InCl<sub>2</sub>(H<sub>2</sub>O)-PH<sub>2</sub> + Br<sub>2</sub> reaction in water (In–P bond oxidation, cluster model of InP), 1 M etchant, +3 explicit H2O, multi-step oxidation | ωB97M-V/C-PCM//B3LYP-D4 (remark: this method missed its lab check; includes the metal's uptake of water; the metal may hold too few waters) | Gibbs free energy of the reactant complex relative to the separated reactants at 25 °C 2.4 kJ mol⁻¹
aqueous cleavage of the In-O bond of In(OH)2(H2O)-OZn(OH)(H2O)2 (a cluster model of an oxide of In, Ga, Zn or Sn, such as IGZO or ITO) by acid hydrolysis with H3O⁺, hydrolytic pathway, 1 M etchant, 3 added explicit waters | ωB97M-V/C-PCM//B3LYP-D4 (remark: this method missed its lab check; includes the metal's uptake of water; the metal may hold too few waters; forms with a further bridge, which can be much lower, were left out) | Gibbs free energy of the reactant complex relative to the separated reactants at 25 °C -76.5 kJ mol⁻¹ | free-energy level of the transition state relative to the separated reactants, In-O bond scission with H transfer, 25 °C -37.8 kJ mol⁻¹ | ΔG<sub>PC</sub> relative to isolated reactants (T = 25 °C) -66.4 kJ mol⁻¹
Si(OH)<sub>2</sub>F–OSiH<sub>3</sub> + H2O (aqueous Si–O cleavage assisted by H<sub>3</sub>PO<sub>4</sub>, SiO<sub>2</sub> cluster model), 3 extra explicit H2O, [etchant] = 1 M, associative pathway | r2SCAN-D4/SMD//B3LYP-D4 (remark: this method missed its lab check) | Gibbs free energy of the reactant complex relative to the separated reactants at 25 °C 5.8 kJ mol⁻¹
aqueous Ge(SiH<sub>3</sub>)(OH)<sub>2</sub>-SiH<sub>3</sub> + HF<sub>2</sub>⁻ reaction (Ge–Si cleavage, SiGe cluster model), 6 extra explicit H2O, [etchant] = 1 M, associative pathway | ωB97M-V/SMD//B3LYP-D4 (remark: this method missed its lab check) | Gibbs free energy of the reactant complex relative to the separated reactants at 25 °C 18.1 kJ mol⁻¹ | Gibbs energy change from the separated reactants to the first intermediate (adduct) at 25 °C 37.5 kJ mol⁻¹ | ΔG of TS2 vs. separated reactants (Ge–Si cleavage, 25 °C) 140.1 kJ mol⁻¹ | Gibbs energy of the 2nd intermediate with respect to the infinitely separated reactants at 25 °C (bond ruptured, new group attached to the centre) 134.1 kJ mol⁻¹ | ΔG‡ of TS3 (step with 2 H transfers) with respect to the separated reactants at 25 °C 136.6 kJ mol⁻¹ | ΔG<sub>PC</sub> relative to isolated reactants (T = 25 °C) -9.6 kJ mol⁻¹
Ge-H cleavage, Ge(SiH<sub>3</sub>)<sub>3</sub>-H cluster for SiGe, water assisted by H<sub>3</sub>PO<sub>4</sub>, aqueous, with 3 extra water molecules treated explicitly, 1 mol L⁻¹ etchant, direct pathway involving no adduct | ωB97M-V/C-PCM//B3LYP-D4 (remark: this method missed its lab check) | Gibbs free energy of the reactant complex relative to the separated reactants at 25 °C 45.0 kJ mol⁻¹ | Gibbs energy of activation Δ‡G from separated reactants (germanium–oxygen bond formation, germanium–hydrogen bond cleavage and hydrogen transfer, T = 25 °C) 152.9 kJ mol⁻¹ | ΔG<sub>PC</sub> relative to isolated reactants (T = 25 °C) 49.9 kJ mol⁻¹
water attack on cluster-modeled SiGe (Ge(OH)F<sub>2</sub>-SiH<sub>3</sub>) with Ge-Si bond rupture in aqueous solution, in neat water with 3 additional explicit waters, associative route | LC-ωPBE-D3(BJ)/SMD//B3LYP-D4 (remark: this method missed its lab check) | Gibbs free energy of the reactant complex relative to the separated reactants at 25 °C 16.0 kJ mol⁻¹ | G<sub>rel</sub> of the Ge–O bond-forming, H-transfer transition state TS1 (25 °C, zero at separated reactants) 49.3 kJ mol⁻¹ | G<sub>rel</sub> of the intermediate (adduct, 25 °C, separated reactants as reference) 24.4 kJ mol⁻¹ | ΔG<sub>TS2</sub> (Ge-Si breaking + H transfer, T = 25 °C, relative to the free reactants) 194.2 kJ mol⁻¹ | ΔG<sub>PC</sub> relative to isolated reactants (T = 25 °C) 6.2 kJ mol⁻¹
the aqueous cleavage of the Si-O bond of Si(OSiH3)F2-OSiH3 (a cluster model of SiO2) by OH⁻, 6 further explicit waters, etchant at 1 mol/L, associative path | ωB97M-V/C-PCM//B3LYP-D4 (remark: this method missed its lab check) | Gibbs free energy of the reactant complex relative to the separated reactants at 25 °C 37.2 kJ mol⁻¹ | G<sub>rel</sub> of the Si–O bond-forming, H-transfer transition state TS1 (25 °C, zero at separated reactants) 41.2 kJ mol⁻¹ | Gibbs energy change from the separated reactants to the first intermediate (adduct) at 25 °C -48.4 kJ mol⁻¹ | Gibbs free energy of TS2 (Si–O bond formation) relative to the separated reactants at 25 °C -8.8 kJ mol⁻¹ | ΔG of the second intermediate vs. separated reactants (adduct, 25 °C) -13.7 kJ mol⁻¹ | ΔG‡ of TS3 (step with 2 H transfers) with respect to the separated reactants at 25 °C 21.9 kJ mol⁻¹
Si-H bond scission in SiH<sub>3</sub>-H by HF<sub>2</sub>⁻ with NH<sub>4</sub>⁺ in water, associative mechanism, 3 additional explicit waters, preformed etchant complex at 1 mol/L | DLPNO-CCSD(T)/CBS//B3LYP-D4 plus ωB97M-V/SMD solvation (remark: this method missed its lab check) | Gibbs free energy of the reactant complex relative to the separated reactants at 25 °C 25.3 kJ mol⁻¹ | Gibbs free energy of the first transition state (Si-F bond formation and 2 H transfers) relative to the separated reactants at 25 °C 80.4 kJ mol⁻¹ | G<sub>rel</sub> of the intermediate (adduct, 25 °C, separated reactants as reference) 70.4 kJ mol⁻¹ | free energy of the Si–H cleavage/H-transfer transition state TS2 at 25 °C relative to the reactants at infinite separation 78.5 kJ mol⁻¹ | ΔG<sub>PC</sub> relative to isolated reactants (T = 25 °C) -57.5 kJ mol⁻¹
Si(OH)<sub>3</sub>-C<sub>6</sub>H<sub>5</sub> cluster (modelling a low-k film, as deposited or after a plasma) undergoing Si-C bond cleavage by HF in water, with 3 extra water molecules treated explicitly, 1 mol L⁻¹ etchant, direct pathway involving no adduct | ωB97M-V/SMD//B3LYP-D4 (remark: this method missed its lab check) | Gibbs free energy of the reactant complex relative to the separated reactants at 25 °C 13.2 kJ mol⁻¹ | relative Gibbs free energy of transition state 1 (H transfer, 25 °C, separated reactants = 0) 126.1 kJ mol⁻¹ | Gibbs free energy of the intermediate (bond intact) relative to the separated reactants at 25 °C 99.4 kJ mol⁻¹ | Gibbs energy of the second transition state relative to the separated reactants (Si-F forms and Si-C breaks, 25 °C) 120.5 kJ/mol | ΔG<sub>PC</sub> relative to isolated reactants (T = 25 °C) -100.6 kJ mol⁻¹
the aqueous cleavage of the Si-O bond of Si(CH3)(OH)2-OSiH3 (a cluster model of a low-k organosilicate) by OH⁻, 4 further explicit waters, etchant at 1 mol/L, associative path | ωB97M-V/SMD//B3LYP-D4 (remark: this method missed its lab check) | Gibbs free energy of the reactant complex relative to the separated reactants at 25 °C -14.7 kJ mol⁻¹ | free energy of the Si–O bond-forming transition state TS1 relative to the isolated reactants at 25 °C 48.2 kJ mol⁻¹ | G<sub>rel</sub> of the intermediate (adduct, 25 °C, separated reactants as reference) 25.3 kJ mol⁻¹ | ΔG of TS2 vs. separated reactants (Si–O cleavage, 25 °C) 36.9 kJ mol⁻¹ | ΔG<sub>PC</sub> relative to isolated reactants (T = 25 °C) -11.9 kJ mol⁻¹
the aqueous oxidation of the Si-Si bond of SiH(SiH3)2-SiH3 (a cluster model of silicon) by H2O2 with H3O⁺, 3 further explicit waters, etchant at 1 mol/L, its parts already together, one-step oxidation | LC-ωPBE-D3(BJ)/SMD//B3LYP-D4 (remark: this method missed its lab check) | Gibbs free energy of the reactant complex relative to the separated reactants at 25 °C 22.9 kJ mol⁻¹ | G<sub>TS</sub> − G<sub>reactants</sub> (separated reactants) for making 2 Si-O bonds, breaking Si-Si and O-O and transferring 3 H, at 25 °C 148.8 kJ mol⁻¹
reaction SiF<sub>3</sub>-OTi(OH)<sub>3</sub> + H2O assisted by H<sub>3</sub>PO<sub>4</sub> (aqueous Si–O cleavage, Ti silicate cluster model), 3 extra explicit H2O, [etchant] = 1 M, associative pathway | LC-ωPBE-D3(BJ)/SMD//B3LYP-D4 (remark: this method missed its lab check; includes the metal's uptake of water; the metal may hold too few waters; forms with a further bridge, which can be much lower, were left out) | Gibbs free energy of the reactant complex relative to the separated reactants at 25 °C -10.7 kJ mol⁻¹ | free energy of the Si–O bond-forming transition state TS1 relative to the isolated reactants at 25 °C 17.7 kJ mol⁻¹ | Gibbs energy change from the separated reactants to the first intermediate (adduct) at 25 °C 2.6 kJ mol⁻¹ | Gibbs free energy change from the isolated reactants to the second transition state (hydrogen transfer) at 25 °C 2.0 kJ mol⁻¹ | ΔG of the second intermediate vs. separated reactants (adduct, 25 °C) -10.7 kJ mol⁻¹ | G(TS3, Si-O forming) − G(separated reactants) at 25 °C 20.3 kJ mol⁻¹
Si–Si bond scission by aqueous OH⁻ in Si(OH)<sub>3</sub>-Si(SiH<sub>3</sub>)(GeH<sub>3</sub>)<sub>2</sub> (SiGe cluster model), 3 extra explicit H2O, [etchant] = 1 M, associative pathway | r2SCAN-D4/SMD//B3LYP-D4 (remark: this method missed its lab check) | Gibbs free energy of the reactant complex relative to the separated reactants at 25 °C -25.8 kJ mol⁻¹ | G<sub>rel</sub> of the Si–O bond-forming, H-transfer transition state TS1 (25 °C, zero at separated reactants) 31.3 kJ mol⁻¹ | Gibbs energy change from the separated reactants to the first intermediate (adduct) at 25 °C 9.7 kJ mol⁻¹ | Gibbs energy of the 2nd intermediate with respect to the infinitely separated reactants at 25 °C (bond ruptured, new group attached to the centre) -53.1 kJ mol⁻¹ | Gibbs free energy change at 25 °C from the isolated reactants to the third transition state (transfer of hydrogen) -41.7 kJ mol⁻¹ | ΔG<sub>PC</sub> relative to isolated reactants (T = 25 °C) -102.6 kJ mol⁻¹
the aqueous cleavage of the Si-Br bond of Si(SiH3)3-Br (a cluster model of silicon after a halogen's etch) by acid hydrolysis with H3O⁺, 1 further explicit water, etchant at 1 mol/L, associative path | PBE0-D3(BJ)/SMD//B3LYP-D4 (remark: this method missed its lab check; with so few waters the separated reactants lie too high, so the etchant seems too reactive) | Gibbs free energy of the reactant complex relative to the separated reactants at 25 °C 37.7 kJ mol⁻¹ | G<sub>rel</sub> of the intermediate (adduct, 25 °C, separated reactants as reference) 84.6 kJ mol⁻¹ | ΔG<sub>PC</sub> relative to isolated reactants (T = 25 °C) 88.4 kJ mol⁻¹
the aqueous oxidation of the Si-Si bond of SiH(OSiH3)(SiH3)-SiH3 (a cluster model of silicon's native oxide) by peracetic acid with HF, 3 further explicit waters, etchant at 1 mol/L, its parts already together, multistep oxidation | LC-ωPBE-D3(BJ)/SMD//B3LYP-D4 (remark: this method missed its lab check) | Gibbs free energy of the reactant complex relative to the separated reactants at 25 °C 21.1 kJ mol⁻¹ | Gibbs free energy of the first transition state (Si-O bond formation and 3 H transfers) relative to the separated reactants at 25 °C 85.1 kJ mol⁻¹ | G<sub>rel</sub> of the intermediate (adduct, 25 °C, separated reactants as reference) 82.1 kJ mol⁻¹ | free energy of the second transition state (Si–O bond forming, Si–Si and O–O bonds breaking, hydrogen transfer) with respect to the isolated reactants at 25 °C 106.2 kJ mol⁻¹ | ΔG<sub>PC</sub> relative to isolated reactants (T = 25 °C) -504.2 kJ mol⁻¹
oxidative attack of aqueous H<sub>2</sub>O<sub>2</sub>, together with HCl, on the Si–Ge bond of the SiGe model cluster SiH(OH)<sub>2</sub>-GeH<sub>3</sub>, multi-step oxidation pathway, 3 extra explicit waters, 1 mol L⁻¹ pre-associated etchant | LC-ωPBE-D3(BJ)/SMD//B3LYP-D4 (remark: this method missed its lab check) | Gibbs free energy of the reactant complex relative to the separated reactants at 25 °C 19.3 kJ mol⁻¹ | G<sub>rel</sub> of the Si–O bond-forming, H-transfer transition state TS1 (25 °C, zero at separated reactants) 49.5 kJ mol⁻¹ | Gibbs energy change from the separated reactants to the first intermediate (adduct) at 25 °C 47.8 kJ mol⁻¹ | Gibbs free energy change from the isolated reactants to the second transition state (hydrogen transfer) at 25 °C 49.5 kJ mol⁻¹ | ΔG of the second intermediate vs. separated reactants (adduct, 25 °C) 50.7 kJ mol⁻¹ | free-energy level of the third transition state relative to the separated reactants, Ge-O bond making with Si-Ge and O-O scission and H transfer, 25 °C 102.7 kJ mol⁻¹
aqueous oxidation of the Si-H bond of Si-H at a corner of a ten-atom cage cut from silicon and capped with H, as on a (111) face (a cluster model of silicon) by peracetic acid with HF, concerted oxidation pathway, 3 extra explicit waters, 1 mol L⁻¹ pre-associated etchant | PBE0-D3(BJ)/SMD//B3LYP-D4 (remark: this method missed its lab check) | Gibbs free energy of the reactant complex relative to the separated reactants at 25 °C 20.3 kJ mol⁻¹ | ΔG(separated reactants → TS) at 25 °C with Si–O/H–O forming, Si–H/O–O breaking and 2 H transferring 114.3 kJ mol⁻¹ | ΔG<sub>PC</sub> relative to isolated reactants (T = 25 °C) -382.2 kJ mol⁻¹
the aqueous cleavage of the Si-O bond of Si(OH)2F-OH by HF2⁻ with NH4⁺, 3 further explicit waters, etchant at 1 mol/L, its parts already together, associative path | DLPNO-CCSD(T)/CBS//B3LYP-D4 plus ωB97M-V/SMD solvation (remark: this method missed its lab check) | Gibbs free energy of the reactant complex relative to the separated reactants at 25 °C 6.0 kJ mol⁻¹ | G<sub>rel</sub> of the Si–F bond-forming, H-transfer transition state TS1 (25 °C, zero at separated reactants) 34.8 kJ mol⁻¹ | Gibbs energy change from the separated reactants to the first intermediate (adduct) at 25 °C 9.1 kJ mol⁻¹ | ΔG of the second intermediate vs. separated reactants (adduct, 25 °C) 22.1 kJ mol⁻¹ | TS3 free energy vs. free reactants (Si-O bond rupture, 25 °C) 28.6 kJ mol⁻¹ | ΔG<sub>PC</sub> relative to isolated reactants (T = 25 °C) -18.1 kJ mol⁻¹
Si-N cleavage by aqueous HF/H<sub>3</sub>PO<sub>4</sub> in a Si(CH<sub>3</sub>)(OH)<sub>2</sub>-NHSiH<sub>3</sub> cluster representing SiCN, associative mechanism, 3 additional explicit waters, preformed etchant complex at 1 mol/L | PBE0-D3(BJ)/SMD//B3LYP-D4 (remark: this method missed its lab check) | Gibbs free energy of the reactant complex relative to the separated reactants at 25 °C 5.4 kJ mol⁻¹ | G<sub>rel</sub> of the Si–F bond-forming, H-transfer transition state TS1 (25 °C, zero at separated reactants) 33.6 kJ mol⁻¹ | G<sub>rel</sub> of the intermediate (adduct, 25 °C, separated reactants as reference) -3.2 kJ mol⁻¹ | ΔG of TS2 vs. separated reactants (Si–N cleavage, 25 °C) -0.1 kJ mol⁻¹ | ΔG<sub>PC</sub> relative to isolated reactants (T = 25 °C) -56.1 kJ mol⁻¹
H<sub>2</sub>PO<sub>4</sub>⁻-induced Si–O bond scission in Si(CH<sub>3</sub>)<sub>2</sub>(OH)–OSi(OH)<sub>3</sub> (low-k OSG cluster model) in aqueous solution, 3 extra explicit H2O, [etchant] = 1 M, associative pathway | PBE0-D3(BJ)/SMD//B3LYP-D4 (remark: this method missed its lab check) | Gibbs free energy of the reactant complex relative to the separated reactants at 25 °C -17.9 kJ mol⁻¹ | Gibbs energy change from the separated reactants to the first intermediate (adduct) at 25 °C 80.5 kJ mol⁻¹ | Gibbs free energy change from the isolated reactants to the second transition state (hydrogen transfer) at 25 °C 88.4 kJ mol⁻¹ | ΔG of the second intermediate vs. separated reactants (adduct, 25 °C) 70.7 kJ mol⁻¹ | relative Gibbs energy of transition state 3 (Si-O cleavage and 2 H transfers, separated reactants = 0, 25 °C) 85.4 kJ mol⁻¹ | ΔG<sub>PC</sub> relative to isolated reactants (T = 25 °C) -6.7 kJ mol⁻¹
NH<sub>2</sub>O⁻-induced Si–C bond scission in Si(OH)<sub>2</sub>F–CH<sub>3</sub> (low-k OSG cluster model) in aqueous solution, 3 extra explicit H2O, [etchant] = 1 M, associative pathway | r2SCAN-D4/SMD//B3LYP-D4 (remark: this method missed its lab check) | Gibbs free energy of the reactant complex relative to the separated reactants at 25 °C -32.1 kJ mol⁻¹ | free energy of the Si–O bond-forming transition state TS1 relative to the isolated reactants at 25 °C 7.3 kJ mol⁻¹ | Gibbs energy change from the separated reactants to the first intermediate (adduct) at 25 °C -10.8 kJ mol⁻¹ | G(TS2) − G(separated reactants) for the Si–O bond-forming and H-transfer step at 25 °C 64.9 kJ mol⁻¹ | ΔG of the second intermediate vs. separated reactants (adduct, 25 °C) 56.3 kJ mol⁻¹ | Gibbs energy of the third transition state relative to the separated reactants (Si-C breaking and H transfer, 25 °C) 106.3 kJ mol⁻¹
Sc–O bond cleavage in ScCl<sub>2</sub>(H<sub>2</sub>O)-OSc(OH)<sub>2</sub>(H<sub>2</sub>O) (a cluster model of Sc<sub>2</sub>O<sub>3</sub>) by HF in aqueous solution, pathway with the entering group first bound to the metal, at 1 M etchant with 3 more explicit waters | r2SCAN-D4/SMD//B3LYP-D4 (remark: this method missed its lab check; includes the metal's uptake of water; the metal may hold too few waters; forms with a further bridge, which can be much lower, were left out) | Gibbs free energy of the reactant complex relative to the separated reactants at 25 °C -95.2 kJ mol⁻¹ | free energy of the Sc–F bond-forming transition state TS1 relative to the isolated reactants at 25 °C -73.0 kJ mol⁻¹ | Gibbs energy with respect to the infinitely separated reactants of the intermediate with the bond intact and a new group other than water coordinated to the metal at 25 °C -141.6 kJ mol⁻¹ | ΔG of TS2 vs. separated reactants (Sc–O cleavage, 25 °C) -93.3 kJ mol⁻¹ | ΔG<sub>PC</sub> relative to isolated reactants (T = 25 °C) -108.3 kJ mol⁻¹
the aqueous cleavage of the Hf-O bond of Hf(OSiH3)2(OH)-OSiH3 (a cluster model of a silicate of Hf) by HF2⁻, 3 further explicit waters, etchant at 1 mol/L, a path on which the metal first binds the new group | PBE0-D3(BJ)/SMD//B3LYP-D4 (remark: this method missed its lab check; includes the metal's uptake of water; the metal may hold too few waters; forms with a further bridge, which can be much lower, were left out) | Gibbs free energy of the reactant complex relative to the separated reactants at 25 °C -37.7 kJ mol⁻¹ | free energy of the Hf–F bond-forming transition state TS1 relative to the isolated reactants at 25 °C 7.6 kJ mol⁻¹ | free energy of intermediate 1 (bond not yet cleaved, new ligand other than water bound to the metal) at 25 °C with respect to the separated reactants -66.1 kJ mol⁻¹ | Gibbs free energy of TS2 (Hf–F bond formation) relative to the separated reactants at 25 °C -29.3 kJ mol⁻¹ | Gibbs free energy change at 25 °C from the separated reactants to the second intermediate, with the bond intact and a new non-water ligand on the metal center -94.3 kJ mol⁻¹ | Gibbs free energy change at 25 °C from the isolated reactants to the third transition state (transfer of hydrogen) -71.3 kJ mol⁻¹
H<sub>2</sub>O<sub>2</sub> oxidation of the Si–H bond of the Si model cluster Si(SiH<sub>3</sub>)<sub>3</sub>–H in water, 1 M etchant, +2 explicit H2O, multi-step oxidation | ωB97M-V/SMD//B3LYP-D4 (remark: this method missed its lab check) | Gibbs free energy of the reactant complex relative to the separated reactants at 25 °C 26.9 kJ mol⁻¹ | free energy of the Si–O bond-forming transition state TS1 relative to the isolated reactants at 25 °C 123.5 kJ mol⁻¹ | G<sub>rel</sub> of the intermediate (adduct, 25 °C, separated reactants as reference) 116.7 kJ mol⁻¹ | ΔG(TS2) vs. separated reactants (H–O forming, Si–H and O–O breaking, 25 °C) 142.2 kJ mol⁻¹ | ΔG<sub>PC</sub> relative to isolated reactants (T = 25 °C) -380.9 kJ mol⁻¹